crystal; symmetry; case; functional; result; measured
CaZrGeO5; P-1; -; r²SCAN; calculated Kane energy at the minimum direct band gap 0.27 eV; -
tetragonal Ba1 La2 O5 Zn1; #140; -; r²SCAN; calculated Kane energy at the minimum direct band gap 0.06 eV; -
tetragonal As4 Ga2 Mg1 Sn1; #121; gap: HSE06, wavelength: 589, thickness: 500; r²SCAN; calculated Kane energy at the minimum direct band gap 8.09 eV; -
Magnéli phase V₃O₅; #13; -; r²SCAN+U; "calculated Kane energy at the minimum direct band gap 0.00 eV; calculated absorption onset relative to the band gap 0.17 eV; Δn(589 nm) 0.206; refractive index at a wavelength of 589 nm 2.01"; -
orthorhombic LaScO₃; #62; gap: HSE06, wavelength: 589, thickness: 500; r²SCAN; calculated Kane energy at the minimum direct band gap 0.40 eV; -
Ca2TiWO6; P21/c; gap: HSE06, wavelength: 470, thickness: 500; r²SCAN+U; calculated Kane energy at the minimum direct band gap 0.01 eV; -
tetragonal Ga2 Se5; #87; gap: HSE06, wavelength: 800, thickness: 500; r²SCAN+rVV10; calculated Kane energy at the minimum direct band gap 2.19 eV; -
monoclinic O5 Ti2 V1; #15; gap: HSE06, wavelength: 589, thickness: 30; r²SCAN+U; calculated Kane energy at the minimum direct band gap 0.03 eV; -
gamma-Ni₂SiO₄; -; -; r²SCAN+U; "calculated Kane energy at the minimum direct band gap 0.00 eV; calculated absorption onset relative to the band gap 0.39 eV; Δn(589 nm) 0.007; refractive index at a wavelength of 589 nm 2.02"; Ni2SiO4 (orthorhombic, Pnma): refractive index = 1.976 (at 589 nm, least principal value)